Simulation summary

HSE06 gives hexagonal N2 S1 Sn1 Y4 (P6̄m2) an average volume per atom of 19.2 Å^3/atom.